First-principles data

Calculations on the transition state in the aqueous cleavage of the Zn-O bond of Zn(OH)(H2O)2-OZn(OH)(H2O)2 (a cluster model of an oxide of In, Ga, Zn or Sn, such as IGZO or ITO) by water (helped by NH3) (3 further explicit waters, etchant at 1 mol/L, hydrolysis; at this point: Zn-O breaks) with ωB97M-V/SMD//B3LYP-D4 yield a Wiberg index of the scissile Zn–O bond to the leaving group of 0.05.